{"formula": "Al2PSb", "sg": "R3m, rhombohedral", "case": "Ge-on-Sb substitution (site 2 of 2), 1 in 8", "xc": "PBEsol", "remark": "doubtful: the moment doesn't fit the electron count, so bands are partly filled on this k-mesh", "net spin moment of the cell [μB]": 0.513, "largest spin moment on one atom [μB]": 0.052}
{"formula": "Mo4S5Se2Te", "case": "Cl-on-Se substitution (site 2 of 2) in a sheet, 1 in 8", "xc": "HSE06", "remark": "doubtful", "ionization energy [eV]": 4.8}
{"formula": "MoRuNi", "case": "film with its surfaces parallel to the (010) planes, about 8 Å thick (on the ordered crystal's own axes)", "xc": "BEEF-vdW", "work function [eV]": 5.0}
{"formula": "Ir3PtB8", "sg": "Fmm2", "xc": "PET-OMAD-S (machine-learned potential)", "transverse speed of sound in a polycrystal [km/s]": 2.343, "elastic Debye temperature [K]": 372.7}
{"formula": "AuCu4", "sg": "I4/mmm, tetragonal", "xc": "PET-OMat-S (machine-learned potential)", "bulk modulus [GPa]": 140}
{"formula": "Ga5AlN4P2", "sg": "P3, trigonal", "case": "neutral vacancy on the N sublattice (next to 1 Al and 3 Ga), 36-atom cell, from the pure elements", "xc": "MACE-MPA-0 (machine-learned potential)", "formation energy [eV]": 2.5}
{"formula": "YPd3Au4", "sg": "Immm", "case": "(010) surface, 10.3 Å film", "xc": "PET-OMAD-S (machine-learned potential)", "surface energy [J/m²]": 1.4}
{"formula": "In5P2AsSb2", "sg": "Cm, monoclinic", "case": "neutral In on the P site, 30-atom cell", "xc": "HSE06", "calculated gap between filled and empty levels [eV]": 0.000}
{"formula": "ZrTa2C3", "sg": "C2/c, monoclinic", "xc": "PET-OMat-S (machine-learned potential)", "formation energy [eV per atom]": -0.8}
{"formula": "CrBO4", "sg": "I-4, tetragonal", "xc": "r²SCAN", "electron effective mass [electron masses]": 4.61}
{"formula": "Mg2GeSi2O8", "sg": "C2/m", "case": "(001) surface, 7.6 Å film", "xc": "rigid-ion Morse (force field)", "surface energy [J/m²]": 1.7}
{"formula": "Ca6PdBi2", "sg": "P-62m", "xc": "PET-OMat-S (machine-learned potential)", "formation energy [eV per atom]": -0.6}
{"formula": "Sr4Ag", "sg": "Fmmm, orthorhombic", "xc": "vdW-DF3-opt1", "density of states within about 0.4 eV of the Fermi level [states/eV per atom]": 1.097}
{"formula": "Sc4Ag2ZnGa", "sg": "R-3m", "case": "(11-20) surface, 11.8 Å film", "xc": "r2SCAN+SOC", "density of states within about 0.2 eV of the Fermi level [states/eV per atom]": 0.797}
{"formula": "Sc2AsSb", "sg": "C2/m, monoclinic", "xc": "WC", "density of states within about 0.4 eV of the Fermi level [states/eV per atom]": 0.222}
{"formula": "Ga2AlBAs4", "sg": "R3m, rhombohedral", "case": "(11-20)-oriented surface, 5.8 Å film", "xc": "sX-LDA", "electron affinity [eV]": 4.6}
{"formula": "Rb2TeSe2", "sg": "Cc", "case": "neutral Rb vacancy (7-fold site), 30-atom cell", "xc": "HSE06", "remark": "doubtful: the run may have ended in a false, metastable or unconverged electronic or spin state", "calculated widest gap near the Fermi level [eV]": 0.666, "largest spin moment on one atom [μB]": 0.257}
{"formula": "L12 Ni3Sn", "sg": "Pm-3m, cubic", "case": "Ge-on-Sn substitution, 1 in 8", "xc": "MACE-MPA-0 (machine-learned potential)", "substitution energy [eV]": -0.2}
{"formula": "Zr3W3Al2C4", "sg": "P-3m1, trigonal", "case": "neutral C on the Al site, 48-atom cell", "xc": "PBEsol", "density of states within about 0.4 eV of the Fermi level [states/eV per atom]": 0.401}
{"formula": "Y2TeS", "sg": "P6_3/mmc, hexagonal", "xc": "HSE06", "calculated band gap [eV]": 0.0}
{"formula": "BaCa3Pd", "sg": "P6_3/mmc, hexagonal", "xc": "optB88-vdW", "remark": "doubtful", "density of states within about 0.2 eV of the Fermi level [states/eV per atom]": 0.775}
{"formula": "HfTiSe3Te", "sg": "P3m1, trigonal", "case": "I-on-Te substitution, 1 in 4", "xc": "LDA", "density of states within about 0.4 eV of the Fermi level [states/eV per atom]": 0.464}
{"formula": "Mg3NiO4", "sg": "Pm-3m, cubic", "xc": "optPBE-vdW", "largest spin moment on one atom [μB]": 1.273}
{"formula": "Au5Al", "sg": "P-62m, hexagonal", "xc": "HSE12s", "calculated band gap [eV]": 0.0}